one-shot HSE06 on r2SCAN+rVV10 orbitals and geometries gives an unsupported (101) nanosheet comprising 8 cationic layers of orthorhombic Pbcn-ZrO2 (indices for (a, b, c) = (5.0, 5.6, 5.2) Å, 2 H2O(ads) per 41 Å² on each side) (remark: this method missed its lab check; the Pbcn crystal isn't quite a minimum; it may have no barrier to the lower form; sensitive to the arrangement of H; only metastable; the k-mesh can miss a band edge) an IP (bulk VBM, average of both sides) of 7.75 eV. one-shot HSE06 on r2SCAN+rVV10 orbitals and geometries gives an isolated slab with 5 metal-atom layers built from bulk P21/c HfO2 in the (111) orientation (adsorbate density 6 H2O/49 Å² on each face) (remark: not checked against measurements; some molecules are loosely bound and turn easily; sensitive to the arrangement of H; the k-mesh can miss a band edge) an ionisation potential averaged over the two faces of 6.76 eV, a mean electron affinity of the two faces of 0.82 eV and a calculated band gap (counting any surface states) of 5.94 eV. r2SCAN+rVV10 predicts that a t-Hf0.5Zr0.5O2 (001) slab in vacuum (P42/nmc, 7 cation layers) (indexed with a = 3.6 Å, b = 3.6 Å, c = 5.2 Å, alternating Hf/Zr layers, no adsorbates) (remark: the same calculation in HSE06 missed its lab check; the k-mesh can miss a band edge) has an IP (bulk VBM, average of both sides) of 8.25 eV. r2SCAN+rVV10 gives a β-Ga2O3(-201) slab in vacuum (6 cation layers, bulk space group C2/m) (Miller indices referred to a 12.2 × 3.0 × 5.8 Å cell, 2×1 surface cell, 6 H2O adsorbed per 45 Å² cell on each surface) (remark: the same calculation in HSE06 missed its lab check; some molecules are loosely bound and turn easily; sensitive to the arrangement of H; the k-mesh can miss a band edge) an IP (bulk VBM, average of both sides) of 7.05 eV.